{"formula": "ordered Cd0.75Zn0.25Se", "sg": "Amm2, No. 38", "case": "+2.4% shear strain between [010] and [100]", "xc": "r²SCANh", "calculated smallest direct gap [eV]": 1.641, "energy relative to the unstrained cell [meV/atom]": 0.514, "shear stress [GPa]": 0.253}
{"formula": "RbCdPO4", "sg": "I-4, No. 82", "xc": "GW (G0W0@r²SCAN)", "calculated smallest direct gap [eV]": 6.245}
{"formula": "Na3HF2", "sg": "Immm, No. 71", "case": "-0.8% uniaxial strain along [001]", "xc": "HSE06", "calculated smallest direct gap [eV]": 6.927}
{"formula": "LaAuO2", "sg": "R-3m, No. 166", "case": "at 4 GPa", "xc": "mBJ", "calculated smallest direct gap [eV]": 3.544}
{"formula": "AgGaTe2", "sg": "I-42d, No. 122", "case": "-1.5% uniaxial strain along [110]", "xc": "DD-RSH-CAM", "calculated smallest direct gap [eV]": 1.372, "experiment": "unstrained AgGaTe2 (chalcopyrite, I-42d): band gap = 1.32 eV (direct)"}
{"formula": "ZnSnP2", "sg": "P-4m2, No. 115", "case": "+2% biaxial strain in the (001) plane, other dimensions held", "xc": "r2SCAN", "calculated smallest direct gap [eV]": 0.752, "experiment": "unstrained ZnSnP2 (I-42d): band gap = 1.66 eV"}
{"formula": "SrPdPt2O6", "sg": "Cmmm", "case": "+4.5% biaxial strain in the (100) plane, other dimensions held", "xc": "HSE06", "remark": "doubtful", "calculated smallest direct gap [eV]": 1.309}
{"formula": "wurtzite CdO", "sg": "P63mc, No. 186", "case": "started as wurtzite", "xc": "HSE12s", "calculated smallest direct gap [eV]": 1.403, "experiment": "CdO (rock salt, Fm-3m): smallest direct gap = 2.3 eV"}
{"formula": "In3GaAlAs5", "sg": "R3m", "xc": "PBE0+SOC", "calculated smallest direct gap [eV]": 1.105}
{"formula": "BaLaBS4", "sg": "C2/m", "xc": "DD-RSH-CAM+SOC", "calculated smallest direct gap [eV]": 3.526}
{"formula": "AlBN2", "sg": "P-4m2, No. 115", "xc": "vdW-DF-C09", "calculated smallest direct gap [eV]": 3.010}
{"formula": "Ge2As2Te5", "sg": "P-3m1", "case": "-1.5% uniaxial strain along [11-20]", "xc": "CAM-B3LYP", "calculated smallest direct gap [eV]": 2.405}
{"formula": "LiTaOsGe", "sg": "F-43m", "xc": "HSE06", "calculated smallest direct gap [eV]": 2.261}
{"formula": "KSrHgAs", "sg": "F-43m, No. 216", "xc": "HSE06", "calculated smallest direct gap [eV]": 1.282}
{"formula": "InSe", "sg": "C2/m, No. 12", "case": "-3% uniaxial strain along [001]", "xc": "HSE06+D3", "calculated smallest direct gap [eV]": 2.006, "energy relative to the unstrained cell [meV/atom]": 0.381, "uniaxial stress, positive in tension [GPa]": -0.244, "experiment": "unstrained InSe (layered): smallest direct gap = 1.42 eV (optical)"}
{"formula": "YSbV2O8", "sg": "P2, No. 3", "xc": "HSE06", "calculated smallest direct gap [eV]": 3.678}
{"formula": "BaAl2Te4", "sg": "I422, No. 97", "xc": "HSE06", "calculated smallest direct gap [eV]": 2.486}
{"formula": "Zn2GeO4", "sg": "I-42m", "xc": "rSCAN", "calculated smallest direct gap [eV]": 2.681, "experiment": "Zn2GeO4 (R-3): band gap = 4.9 eV (300 K)"}
{"formula": "Hf3WO8", "sg": "Immm, No. 71", "case": "on the lattice of Ir3WO8", "xc": "HSE06", "remark": "doubtful", "calculated smallest direct gap [eV]": 0.604}
{"formula": "Ga2AlAs3", "sg": "I-4m2, No. 119", "xc": "GW (G0W0@r²SCAN)", "calculated smallest direct gap [eV]": 1.977}
{"formula": "AgAlSiSe4", "sg": "I-4, No. 82", "xc": "HSE12", "calculated smallest direct gap [eV]": 3.606}
{"formula": "Cd2HgZnSe4", "sg": "P3m1, No. 156", "xc": "DD-RSH-CAM", "calculated smallest direct gap [eV]": 1.345}
{"formula": "YZnAsS", "sg": "R-3m, No. 166", "xc": "DD-RSH-CAM", "calculated smallest direct gap [eV]": 1.121}
{"formula": "ScKF4", "sg": "P4/mmm, No. 123", "xc": "DD-PBE0", "calculated smallest direct gap [eV]": 10.86}